Simulation summary

DFT-PBEsol predicts that Cd$_3$Zn$_2$Se$_2$Te$_3$ (space group R3m, rhombohedral) (-1.5% (0001) biaxial strain) has a volume of 29 Å³ per atom.

DFT-r2SCAN gives Hf$_2$Pt$_2$S$_2$Te$_5$Se (space group Cm, monoclinic) a formation energy per atom of -0.7 eV/atom.

BEEF-vdW predicts that MoCu$_3$Al$_2$ (space group P4/mmm, tetragonal) has a volume of 14 Å³ per atom.

DFT-r2SCAN predicts that Ga4AlN2As3 (space group R3m) has a volume of 18 Å³ per atom.

MACE-MPA-0+D3(BJ) (machine-learned potential) predicts that Cs$_2$TlVSe$_4$ (space group I$\bar{4}$2m, tetragonal) ([110] axis strained uniaxially by -1.5%) (remark: without LO-TO splitting) has a maximum zone-center phonon frequency (no LO-TO splitting) of 362 cm^-1.

DFT-r2SCAN gives Al$_5$P$_2$As$_3$ (space group Cm, monoclinic) a volume of 22 Å³ per atom.

DFT-r2SCAN gives MgGeO$_3$ (space group C2/m, monoclinic) an avg. NN distance at the Ge site (4 neighbors) of 1.775 Å.

DFT (LDA) gives HgBe5S3Se3 (space group P3m1) a formation energy per atom of -0.8 eV/atom.

MS1 predicts that Na$_3$Sr$_3$AsSb$_2$ (space group P$\bar{6}$2m, hexagonal) has a formation energy per atom of -0.9 eV/atom.

DFT-HSE06 gives Ga2AlP2Sb (space group P3m1) (at 3 GPa) a calculated E$_g$ of 0.7 eV.

DFT-r2SCAN gives LuScIn (space group P4/nmm, tetragonal) (in the LaScIn lattice) a mean NN distance of 3.130 Å and an avg. NN distance at the Lu site (9 neighbors) of 3.481 Å.

r2SCAN+rVV10 gives 2H-MoTe$_2$ (-1% (0001) biaxial strain) a strain energy of 2.690 meV/atom and an average in-plane stress (σ$_{xx}$ + σ$_{yy}$)/2 (tensile > 0) of -1.591 GPa.